Formula  System  Functional  Remark  Result
iron substituting for gallium together with added hydrogen near the amorphous SiO2/amorphous InGaZnO4 interface  d_int = 2.6 Å (in a-InGaZnO4, from interface #1)  TASK  one site in one model; one charge is only metastable; the glass itself may hold the carrier; not checked against measurements  (+1/0) charge transition level above the VBM of amorphous InGaZnO4 2.98 eV
carbon substituting for oxygen together with added hydrogen near the amorphous Al2O3/amorphous InGaZnO4 interface  d_int = 0.1 Å (in a-InGaZnO4, from interface #2)  TASK  one site in one model; a metastable level in HSE06; the glass itself may hold the carrier; the passivant doesn't stay bonded at the defect; includes a wider rearrangement of the stack; an unsure charge correction; its depth differs with its charge; the same calculation in HSE06 missed its lab check  (+5/+4) charge transition level above the VBM of amorphous InGaZnO4 2.16 eV
near-interfacial V_O defect with one S atom added, a-HfO2 on a-InGaZnO4  d_int = 0.0 Å (in a-HfO2, from interface #1)  TASK  one site in one model; a metastable level in HSE06; the glass itself may hold the carrier; the passivant doesn't stay bonded at the defect; includes a wider rearrangement of the stack; the same calculation in HSE06 missed its lab check  (+5/+4) charge transition level above the VBM of amorphous InGaZnO4 0.75 eV